r²SCAN+U predicts that Mn₅O₈ [#12] has a modulus of elasticity in shear of 60 GPa and an E of 161 GPa.